Relaxed structures from a DFT study of Bi on P's site at the In core of the 90° Shockley partial in InP (F-43m)

They can include metastable forms and reference structures, such as a clean host or a free molecule. Learned potentials proposed many of the starting structures, and made any amorphous part.

The defect in the dipole's cell (BiIn288P287, charge -2), relaxed in r2SCAN:
576
Lattice="20.4103 -20.5032 0.021 22.9027 20.5032 -0.0398 0 0 16.707" pbc="T T T"
P 21.219 -17.514 0.021
In 23.609 -16.642 0.025
P 16.279 -14.091 0.017
P 23.511 -14.085 0.012
In 18.696 -13.239 0.015
P 11.426 -10.699 0.043
P 18.673 -10.677 0.01
In 13.843 -9.811 0.007
In 21.087 -9.822 0.006
P 21.133 -7.264 0.006
P 28.307 -7.259 -0.003
In 8.947 -6.379 0.024
In 16.338 -6.404 0.004
In 23.543 -6.399 0
In 30.706 -6.413 0.008
P 16.518 -3.851 0.02
P 37.692 -3.926 -0.012
P 23.68 -3.844 0
In 3.914 -2.982 0.042
In 18.953 -2.987 0.009
P 19.363 -0.452 -0.002
In 1.127 0.435 0.042
P 36.882 2.935 0.002
P 22.076 2.992 -0.007
In 17.38 3.9 -0.006
In 24.499 3.86 -0.01
In 39.288 3.851 -0.015
P 31.881 6.333 0.028
P 17.442 6.442 -0.001
P 24.601 6.419 -0.006
In 34.304 7.221 0.001
In 19.833 7.284 -0.007
In 27.024 7.263 -0.002
P 19.837 9.834 -0.003
P 27.051 9.827 -0.006
In 15.042 10.634 0.019
In 22.234 10.689 -0.009
In 29.475 10.674 0.002
P 22.178 13.244 -0.012
P 29.437 13.241 -0.01
In 17.389 14.035 -0.013
In 24.581 14.097 -0.016
P 24.422 16.65 -0.014
In 19.634 17.496 -0.025
P 8.845 -3.82 0.081
P 3.539 -0.437 0.097
In 8.183 0.442 0.064
In 31.85 3.74 0.079
P 15.005 13.176 0.062
In 33.183 -3.078 0.223
In 14.55 0.593 0.194
P 33.927 -0.609 0.812
In 12.058 0.594 1.458
P 35.974 -0.626 1.741
P 12.753 -3.721 1.929
In 12.673 -6.302 2.035
P 29.973 -0.476 1.964
In 25.315 0.452 2.032
P 11.427 3.037 2.013
In 6.753 3.912 2.044
In 13.789 3.941 2.047
In 9.066 7.287 2.03
P 17.625 -17.506 2.104
In 20.03 -16.646 2.109
P 19.912 -14.091 2.101
P 27.081 -14.048 2.072
In 15.022 -13.277 2.106
In 22.316 -13.234 2.099
P 15.036 -10.694 2.102
P 22.286 -10.679 2.092
P 29.448 -10.677 2.075
In 31.859 -9.894 2.081
In 10.216 -9.774 2.121
In 17.461 -9.831 2.102
In 24.686 -9.815 2.088
P 31.841 -7.361 2.078
P 17.517 -7.265 2.107
P 24.722 -7.263 2.085
P 10.234 -7.185 2.11
In 19.942 -6.408 2.098
In 27.124 -6.412 2.08
P 20.101 -3.85 2.111
P 27.224 -3.86 2.066
P 5.217 -3.813 2.12
In 36.501 -3.133 2.083
In 22.521 -2.969 2.089
In 29.621 -3.017 2.067
In 15.282 -2.931 2.064
P 15.903 -0.443 2.119
P 22.888 -0.427 2.088
In 18.276 0.425 2.111
In 40.854 0.448 2.072
P 4.394 2.984 2.081
P 18.509 2.981 2.083
P 25.698 2.997 2.076
In 35.531 3.697 2.078
In 28.161 3.826 2.073
In 20.903 3.854 2.086
P 35.506 6.299 2.077
P 21.005 6.413 2.085
P 28.238 6.399 2.086
P 13.841 6.474 2.078
In 30.677 7.229 2.116
In 16.247 7.262 2.088
In 23.409 7.278 2.085
P 16.244 9.804 2.102
P 23.437 9.838 2.083
P 30.706 9.816 2.093
In 18.632 10.666 2.089
In 25.848 10.697 2.083
P 18.579 13.215 2.088
P 25.81 13.259 2.077
In 20.964 14.084 2.077
In 28.226 14.129 2.083
P 20.821 16.637 2.07
In 23.2 17.51 2.069
P 22.846 20.059 2.071
In 34.223 -6.537 2.195
In 7.645 -2.916 2.185
In 4.79 0.437 2.153
P 33.02 2.866 2.217
P 34.156 -4.006 2.348
P 7.242 -0.373 2.272
In 32.304 0.387 2.537
P 12.317 -0.416 3.856
In 28.819 0.418 4.031
In 37.07 0.408 4.009
P 30.624 -4.074 4.138
In 11.653 -2.884 4.092
P 26.426 -0.435 4.141
P 39.56 -0.439 4.073
P 14.925 2.973 4.121
P 36.845 2.957 4.146
P 7.877 3.112 4.149
In 39.276 3.83 4.14
In 10.27 3.94 4.114
P 10.257 6.48 4.119
In 19.61 17.524 4.138
P 21.228 -17.516 4.194
In 23.625 -16.657 4.193
P 16.273 -14.11 4.187
P 23.504 -14.103 4.186
In 18.691 -13.252 4.187
In 25.896 -13.241 4.177
P 11.422 -10.69 4.199
P 18.678 -10.691 4.183
P 25.85 -10.693 4.176
In 28.249 -9.868 4.168
In 13.832 -9.774 4.179
In 21.089 -9.831 4.18
P 21.142 -7.274 4.178
P 28.244 -7.331 4.17
P 13.86 -7.187 4.158
In 30.658 -6.591 4.173
In 16.31 -6.369 4.188
In 23.548 -6.402 4.172
In 9.034 -6.244 4.2
P 37.676 -3.897 4.196
P 16.43 -3.806 4.195
P 23.692 -3.849 4.167
P 9.078 -3.637 4.211
In 3.926 -2.99 4.194
In 18.897 -2.967 4.186
In 26.096 -2.982 4.153
P 3.535 -0.445 4.188
P 19.339 -0.434 4.248
In 1.13 0.435 4.174
In 14.714 0.401 4.195
In 21.762 0.442 4.203
P 29.349 2.944 4.181
P 22.084 2.992 4.173
In 17.316 3.829 4.163
In 24.505 3.862 4.164
P 31.875 6.346 4.227
P 17.41 6.387 4.175
P 24.615 6.425 4.17
In 34.307 7.221 4.167
In 12.654 7.29 4.166
In 19.804 7.253 4.172
In 27.038 7.283 4.171
P 12.639 9.825 4.167
P 19.825 9.809 4.174
P 27.08 9.853 4.169
In 15.049 10.613 4.197
In 22.221 10.678 4.171
In 29.505 10.729 4.173
P 15.022 13.145 4.237
P 22.169 13.234 4.166
P 29.51 13.314 4.163
In 17.382 14.055 4.179
In 24.57 14.094 4.162
P 24.427 16.648 4.152
In 31.846 3.761 4.3
In 32.918 -3.133 4.425
In 8.359 0.595 4.395
P 32.221 -0.645 5
In 10.845 0.589 5.66
P 30.178 -0.645 5.923
In 29.581 -3.136 6.22
In 7.609 -2.922 6.242
P 36.109 -0.483 6.154
In 40.79 0.429 6.175
P 11.435 3.039 6.179
In 28.14 3.845 6.249
In 13.825 3.861 6.224
P 13.835 6.416 6.238
In 9.066 7.28 6.22
P 25.8 13.243 6.247
In 20.959 14.097 6.248
In 28.215 14.106 6.243
P 20.812 16.653 6.227
In 23.193 17.525 6.226
P 22.831 20.075 6.206
P 17.593 -17.517 6.272
In 20.007 -16.663 6.276
P 19.898 -14.103 6.278
P 27.079 -14.057 6.277
In 15.066 -13.235 6.277
In 22.304 -13.247 6.273
P 15.055 -10.664 6.26
P 22.274 -10.689 6.272
P 29.446 -10.681 6.259
In 31.852 -9.876 6.281
In 10.221 -9.78 6.285
In 17.479 -9.82 6.268
In 24.674 -9.826 6.264
P 17.535 -7.26 6.258
P 24.705 -7.275 6.265
P 31.835 -7.343 6.287
P 10.235 -7.19 6.283
In 34.229 -6.532 6.336
In 19.958 -6.405 6.264
In 27.109 -6.447 6.263
In 12.672 -6.303 6.271
P 20.123 -3.851 6.251
P 27.182 -3.896 6.255
P 5.194 -3.842 6.268
P 12.742 -3.716 6.279
In 22.545 -2.974 6.259
In 36.474 -3.024 6.268
In 15.251 -2.915 6.306
P 6.989 -0.432 6.32
P 22.952 -0.435 6.269
In 4.622 0.429 6.305
In 18.115 0.434 6.321
In 25.363 0.457 6.262
P 4.381 2.988 6.267
P 18.485 2.979 6.259
P 25.693 3.004 6.259
In 20.892 3.845 6.256
In 35.63 3.814 6.278
In 6.752 3.9 6.259
P 20.999 6.406 6.26
P 28.235 6.411 6.263
P 35.558 6.382 6.251
In 16.232 7.245 6.264
In 23.405 7.269 6.256
In 30.67 7.257 6.298
P 16.241 9.79 6.282
P 23.433 9.829 6.257
P 30.702 9.835 6.268
In 18.628 10.66 6.261
In 25.845 10.683 6.256
P 18.58 13.21 6.262
P 34.169 -4.003 6.422
P 15.656 -0.377 6.419
P 33.205 2.936 6.38
In 33.753 0.431 6.721
P 10.567 -0.427 8.043
In 29.16 0.411 8.207
In 28.27 -9.825 8.347
P 13.901 -7.236 8.331
P 30.73 -3.905 8.348
P 37.671 -3.903 8.346
P 8.845 -3.819 8.321
P 16.527 -3.849 8.325
In 3.913 -2.98 8.345
In 18.964 -2.984 8.346
In 11.265 -2.894 8.267
P 19.378 -0.448 8.346
P 26.653 -0.434 8.266
P 39.722 -0.447 8.306
In 21.784 0.443 8.342
In 37.296 0.364 8.265
P 36.873 2.925 8.348
P 7.936 3.007 8.323
P 22.079 2.993 8.346
P 29.402 2.963 8.307
P 15.008 3.113 8.336
In 39.275 3.839 8.336
In 10.299 3.908 8.276
In 24.501 3.862 8.348
P 24.603 6.419 8.349
P 10.256 6.451 8.302
In 34.316 7.219 8.347
In 12.657 7.26 8.325
In 19.832 7.29 8.348
P 12.645 9.797 8.336
P 27.054 9.822 8.35
In 22.232 10.695 8.343
P 22.175 13.25 8.336
P 29.438 13.24 8.34
In 17.374 14.057 8.344
In 24.578 14.102 8.334
P 24.419 16.656 8.31
In 19.616 17.505 8.323
P 21.21 -17.518 8.366
In 23.601 -16.648 8.364
P 16.278 -14.098 8.37
P 23.504 -14.091 8.361
In 18.693 -13.241 8.369
In 25.89 -13.203 8.354
P 11.43 -10.7 8.364
P 18.675 -10.678 8.364
P 25.865 -10.657 8.354
In 13.846 -9.809 8.356
In 21.088 -9.821 8.361
P 21.14 -7.261 8.36
P 28.286 -7.279 8.354
In 30.687 -6.451 8.37
In 8.948 -6.378 8.372
In 16.342 -6.402 8.352
In 23.551 -6.394 8.357
P 23.704 -3.835 8.353
In 26.118 -2.959 8.35
P 3.519 -0.437 8.418
In 1.099 0.43 8.357
In 8.179 0.438 8.381
In 31.885 3.762 8.439
In 17.383 3.908 8.351
P 31.887 6.348 8.379
P 17.442 6.449 8.355
In 27.028 7.258 8.357
P 19.836 9.839 8.352
In 15.043 10.627 8.369
In 29.476 10.673 8.363
P 15.004 13.165 8.407
In 33.116 -3.078 8.546
In 14.557 0.6 8.547
P 33.827 -0.665 9.021
In 12.071 0.613 9.803
P 12.835 -3.725 10.235
P 35.966 -0.542 10.229
In 7.519 -2.86 10.332
P 27.082 -14.06 10.426
In 22.313 -13.234 10.449
P 22.285 -10.678 10.446
P 29.448 -10.677 10.431
In 31.857 -9.885 10.441
In 24.685 -9.814 10.446
P 31.842 -7.354 10.445
P 24.723 -7.261 10.444
P 10.251 -7.232 10.431
In 19.95 -6.401 10.45
In 27.124 -6.409 10.442
In 12.682 -6.306 10.39
P 27.237 -3.856 10.439
P 5.151 -3.826 10.44
In 22.543 -2.963 10.441
In 36.51 -3.028 10.442
In 15.346 -2.927 10.385
P 30.045 -0.485 10.391
P 22.966 -0.425 10.42
In 25.424 0.436 10.367
In 40.856 0.437 10.411
P 4.377 3.005 10.43
P 11.429 3.048 10.367
P 18.516 2.989 10.436
P 25.719 2.988 10.42
In 35.557 3.688 10.448
In 28.185 3.799 10.432
In 6.752 3.896 10.396
In 20.909 3.86 10.438
In 13.792 3.951 10.4
P 35.515 6.299 10.428
P 21.006 6.417 10.437
P 28.248 6.375 10.433
P 13.842 6.483 10.433
In 9.064 7.287 10.386
In 16.247 7.272 10.444
In 23.409 7.279 10.438
P 23.432 9.839 10.434
P 30.708 9.801 10.447
In 18.63 10.676 10.44
In 25.843 10.693 10.435
P 18.576 13.224 10.435
P 25.804 13.255 10.427
In 20.962 14.092 10.426
In 28.224 14.115 10.431
P 20.827 16.642 10.409
In 23.208 17.513 10.407
P 22.856 20.061 10.406
P 17.616 -17.513 10.456
In 20.019 -16.651 10.458
P 19.91 -14.094 10.454
In 15.026 -13.276 10.461
P 15.039 -10.691 10.453
In 10.229 -9.81 10.453
In 17.463 -9.825 10.455
P 17.523 -7.257 10.457
In 34.23 -6.527 10.536
P 20.115 -3.841 10.454
In 29.642 -3.02 10.453
P 15.924 -0.432 10.465
In 18.294 0.432 10.457
In 4.748 0.464 10.479
In 30.685 7.215 10.479
P 16.242 9.813 10.459
P 34.189 -4.01 10.639
P 7.188 -0.331 10.577
P 33.051 2.866 10.559
In 32.446 0.354 10.869
P 12.385 -0.334 12.214
In 37.215 0.4 12.323
In 11.958 -2.812 12.44
P 21.219 -17.515 12.546
In 23.61 -16.643 12.545
P 16.282 -14.103 12.543
P 23.505 -14.09 12.539
In 18.696 -13.244 12.541
In 25.902 -13.241 12.53
P 18.68 -10.683 12.537
P 25.859 -10.69 12.531
In 28.256 -9.853 12.523
In 13.831 -9.779 12.531
In 21.092 -9.824 12.535
P 21.145 -7.267 12.533
P 28.256 -7.315 12.53
P 13.867 -7.189 12.51
In 30.663 -6.54 12.534
In 16.317 -6.364 12.54
In 23.552 -6.394 12.531
P 30.678 -4.026 12.527
P 37.7 -3.885 12.529
P 16.447 -3.8 12.546
P 23.7 -3.841 12.528
In 3.921 -2.971 12.544
In 18.912 -2.964 12.533
In 26.111 -2.975 12.532
P 3.542 -0.428 12.54
P 26.474 -0.434 12.51
P 39.691 -0.437 12.485
In 1.132 0.435 12.519
In 14.772 0.445 12.55
In 21.792 0.437 12.526
In 28.899 0.39 12.495
P 29.366 2.938 12.545
P 14.946 3.006 12.475
P 22.092 2.988 12.519
P 36.866 2.956 12.525
P 7.873 3.082 12.501
In 24.516 3.846 12.513
In 39.28 3.835 12.502
In 10.259 3.934 12.468
In 17.334 3.851 12.518
P 17.416 6.404 12.53
P 24.612 6.41 12.517
P 10.255 6.476 12.474
In 34.313 7.213 12.518
In 12.651 7.293 12.521
In 19.81 7.263 12.525
In 27.035 7.258 12.516
P 12.64 9.829 12.524
P 19.826 9.816 12.524
P 27.063 9.826 12.517
In 22.222 10.683 12.522
In 29.485 10.689 12.527
P 22.17 13.239 12.515
P 29.481 13.263 12.515
In 17.384 14.071 12.526
In 24.571 14.097 12.513
P 24.427 16.652 12.501
In 19.643 17.527 12.498
P 11.422 -10.699 12.552
In 9.037 -6.416 12.554
Bi 9.136 -3.549 12.579
P 19.363 -0.432 12.587
P 31.886 6.322 12.585
In 15.048 10.628 12.554
P 15.022 13.161 12.591
In 33.013 -3.099 12.712
In 8.343 0.548 12.735
In 31.869 3.725 12.656
P 32.419 -0.658 13.256
In 10.836 0.575 14.005
P 30.269 -0.543 14.419
P 36.239 -0.48 14.497
P 11.427 3.03 14.53
P 17.608 -17.514 14.637
In 20.016 -16.654 14.637
P 19.906 -14.095 14.633
P 27.084 -14.065 14.629
In 15.066 -13.232 14.628
In 22.311 -13.238 14.63
P 15.052 -10.661 14.616
P 22.283 -10.68 14.626
P 29.452 -10.674 14.612
In 31.855 -9.859 14.634
In 17.476 -9.817 14.622
In 24.683 -9.813 14.615
P 17.53 -7.257 14.614
P 24.72 -7.261 14.62
P 31.847 -7.325 14.639
In 19.954 -6.403 14.619
In 27.124 -6.413 14.618
In 12.68 -6.31 14.622
P 27.231 -3.866 14.626
P 20.108 -3.849 14.612
In 22.531 -2.975 14.612
In 29.621 -3.003 14.582
In 36.517 -3.028 14.612
P 22.931 -0.437 14.615
In 40.884 0.439 14.557
In 25.341 0.451 14.607
P 4.368 3.011 14.622
P 18.494 2.981 14.61
P 25.696 2.998 14.611
In 20.901 3.842 14.605
In 28.147 3.845 14.608
In 35.639 3.824 14.63
In 6.755 3.886 14.613
In 13.818 3.858 14.578
P 13.834 6.414 14.591
P 21.002 6.404 14.61
P 28.232 6.41 14.615
P 35.556 6.391 14.615
In 16.229 7.25 14.62
In 30.671 7.24 14.649
In 9.067 7.284 14.573
In 23.408 7.264 14.605
P 16.239 9.796 14.639
P 23.429 9.825 14.608
P 30.703 9.818 14.622
In 18.63 10.658 14.612
In 25.841 10.677 14.605
P 18.585 13.207 14.605
P 25.796 13.238 14.599
In 20.967 14.092 14.605
In 28.214 14.093 14.6
P 20.835 16.646 14.59
In 23.216 17.522 14.594
P 22.902 20.075 14.589
In 10.23 -9.814 14.658
P 10.252 -7.237 14.668
In 34.239 -6.505 14.696
P 5.126 -3.855 14.651
P 12.819 -3.72 14.672
In 15.309 -2.913 14.686
P 6.956 -0.372 14.716
In 18.136 0.436 14.666
In 4.591 0.459 14.677
P 34.198 -3.972 14.775
In 7.474 -2.861 14.815
P 15.681 -0.37 14.774
P 33.224 2.907 14.758
In 33.902 0.41 15.02
P 10.562 -0.434 16.385
In 28.996 0.408 16.493
In 11.263 -2.898 16.614
In 37.381 0.401 16.56
In 10.301 3.906 16.63
In 25.897 -13.195 16.701
P 25.876 -10.647 16.704
In 28.28 -9.809 16.697
P 13.898 -7.238 16.691
P 30.778 -3.858 16.696
In 26.083 -2.956 16.692
P 39.773 -0.45 16.67
P 26.51 -0.431 16.673
In 21.764 0.444 16.689
P 7.936 3.01 16.69
P 29.366 2.962 16.684
P 15.003 3.106 16.688
P 10.258 6.45 16.655
In 12.659 7.258 16.677
P 12.648 9.796 16.685
